{"formula": "MoCs₂OBr₅", "sg": "I4mm", "case": "(100) face, 15.0 Å thick film", "xc": "DFT (PBEsol)", "ionisation energy [eV]": 5.33}
{"formula": "ordered PbSn₂S₁.₅Se₁.₅", "sg": "P3̄m1", "case": "(101̄0) face, 3.6 Å thick film", "xc": "DFT (r2SCAN)", "ionisation energy [eV]": 4.81}
{"formula": "ordered CsRbTe₀.₂₅Se₀.₇₅", "sg": "I4mm", "xc": "evGW0@r2SCAN", "theoretical bandgap energy [eV]": 3.18}
{"formula": "TiSiC₂", "sg": "P3m1", "case": "(112̄0) face, 4.9 Å thick film", "xc": "hybrid DFT (HSE06)", "theoretical direct gap Eg,dir [eV]": 1.273}
{"formula": "SrPd2Ga", "sg": "P63/mmc", "xc": "HSEsol", "theoretical bandgap energy [eV]": 0.00}
{"formula": "SrTiSn3", "sg": "P63/mmc", "case": "(11-20) surface, 3.5 Å film", "xc": "DFT (PBEsol)", "work function φ [eV]": 4.32}
{"formula": "Zr3N", "sg": "R-3c", "case": "neutral B interstitial, 32-atom cell, N-rich", "xc": "DFT (PBEsol)", "defect formation enthalpy ΔHf [eV]": -0.60}
{"formula": "MoTa₂Ge₂Si₄", "sg": "C2", "case": "(001) face, 19.8 Å thick film", "xc": "DFT-LDA", "work function φ [eV]": 4.42}
{"formula": "Sn₂Al₃CoLa₃", "sg": "P31m", "case": "neutral vacancy on the tin sublattice (VSn), calculated in a cell of 27 atoms", "xc": "DFT-LDA", "mean density of states in a window of roughly ±0.4 eV centred on EF [states/eV per atom]": 0.647}
{"formula": "ZrNb5Ir2", "sg": "P-4m2", "xc": "hybrid DFT (HSE06)", "theoretical bandgap energy [eV]": 0.00}
{"formula": "CoFe₈", "sg": "I4/mmm", "case": "(100) face, 8.4 Å thick film", "xc": "DFT (PBEsol)", "E_surf [J/m2]": 3.06}
{"formula": "CdS", "sg": "P42/mnm", "xc": "DFT (r2SCAN)", "theoretical bandgap energy [eV]": 1.71, "experimental value": "CdS (phase not stated): band gap 2.4 eV (bulk crystal)"}
{"formula": "Y3Ni2Si2", "sg": "Immm", "case": "(010) surface, 8.1 Å film", "xc": "DFT-LDA", "mean density of states in a window of roughly ±0.2 eV centred on EF [states/eV per atom]": 0.959}
{"formula": "ScSrAs", "sg": "I4/mmm", "case": "substitutional barium on the strontium site (BaSr), 1 out of 10", "xc": "vdW-DF3-opt2", "mean density of states in a window of roughly ±0.4 eV centred on EF [states/eV per atom]": 1.093}
{"formula": "Ga₂La₃Ge₄", "case": "(001) thin film, approximately 8 Å thick, indexed in the unit cell of the ordered structure", "xc": "DFT (PBEsol)", "cell parameter a [Å]": 4.263, "b lattice parameter [Å]": 11.43, "avg. NN distance rNN [Å]": 2.707, "thickness d from the bottommost to the topmost atom [Å]": 6.181}
{"formula": "ordered Ga₀.₂₅Al₀.₇₅P₀.₂₅As₀.₇₅", "sg": "P3m1", "case": "substitutional germanium on the phosphorus site (GeP), 1 out of 4", "xc": "r2SCAN+D3(BJ)", "substitution energy [eV]": 2.40}
{"formula": "GaIn₄ScN₆", "sg": "P3", "xc": "hybrid DFT (HSE06)", "theoretical maximum gap around the Fermi energy [eV]": 1.905, "theoretical occupied-unoccupied gap [eV]": 1.905}
{"formula": "Al₇Zn₄Y₃", "sg": "C2/m", "xc": "DFT (r2SCAN)", "mean density of states in a window of roughly ±0.4 eV centred on EF [states/eV per atom]": 0.342}
{"formula": "PdLi₂I₆", "sg": "P3̄1m", "case": "two-dimensional crystal, 1 ML", "xc": "HSE06+D3", "theoretical bandgap energy [eV]": 1.50}
{"formula": "Zn₉Mg₂Ca", "sg": "C2/m", "case": "substitutional mercury on the zinc site (HgZn) (site 2 of 3), 1 out of 27", "xc": "GAM", "mean density of states in a window of roughly ±0.4 eV centred on EF [states/eV per atom]": 0.277}
{"formula": "K2RuF2Cl4", "sg": "C2/m", "xc": "HLE16", "maximum atom-resolved spin moment [μ_B]": 1.732}
{"formula": "MgCa₂S₃", "sg": "P3̄m1", "case": "substitutional antimony on the magnesium site (SbMg), 1 out of 4", "xc": "DFT (r2SCAN)", "substitution energy [eV]": 4.81}
{"formula": "CuAcTeO₆", "sg": "P312", "xc": "DFT (PBEsol)", "net magnetic moment μ [μB/atom]": 0.22}
{"formula": "β-SnLi", "case": "(001) face, 10.7 Å thick film", "xc": "hybrid DFT (HSE06)", "remark": "doubtful: it includes the strain energy of another functional's geometry", "E_surf [J/m2]": 0.69}
{"formula": "Pd₂NiCo₂Si₁₀", "sg": "Immm", "xc": "WC", "mean density of states in a window of roughly ±0.4 eV centred on EF [states/eV per atom]": 0.216}
{"formula": "HfSc₄Mg₃", "sg": "P4/mmm", "case": "(110) face, 4.5 Å thick film", "xc": "r2SCAN+SOC", "mean density of states in a window of roughly ±0.2 eV centred on EF [states/eV per atom]": 1.153}
{"formula": "β-GaCo", "case": "substitutional iron on the gallium site (FeGa), 1 out of 16", "xc": "DFT (r2SCAN)", "mean density of states in a window of roughly ±0.4 eV centred on EF [states/eV per atom]": 0.487, "near-EF spin polarization [%]": 17.36, "net spin magnetisation per cell [μ_B]": 11.64, "maximum atom-resolved spin moment [μ_B]": 3.092}
{"formula": "Al₃PtCa₂", "sg": "R3̄m", "case": "substitutional magnesium on the calcium site (MgCa), x_Mg = 12.5%", "xc": "rev-vdW-DF2", "mean density of states in a window of roughly ±0.4 eV centred on EF [states/eV per atom]": 0.455}
{"formula": "AgCuAl2Se4", "sg": "Amm2", "xc": "TASK", "theoretical bandgap energy [eV]": 1.90}
{"formula": "Bi₂Sc₆SbSe₃", "sg": "C2/m", "xc": "r2SCAN+D3(BJ)+SOC", "volume per atom [Å³/atom]": 22.8}
{"formula": "TiAlMo12", "sg": "P2/m", "xc": "DFT (r2SCAN)", "mean nearest-neighbour (NN) distance of titanium for a coordination number of 8 [Å]": 2.737, "mean nearest-neighbour (NN) distance of aluminum for a coordination number of 8 [Å]": 2.758}
{"formula": "LaSrAsS", "sg": "R3m", "case": "(112̄0) face, 4.3 Å thick film", "xc": "GW (G0W0@PBEsol)", "theoretical direct gap Eg,dir [eV]": 3.140}